Computed values

compound  case  method  remark  mean shift in Zn 2p core-electron binding energy (ΔCEBE) across the 4 sites whose first coordination shell is 5 O, measured from the Zn average in the defect-free film [eV]
melt-quenched amorphous InGaZnO₄ (quench rate 3 K/ps)  random atom, in the absence of defects  LAK ΔSCF on r2SCAN geometries  not checked against measurements; a learned potential made the glass  -0.13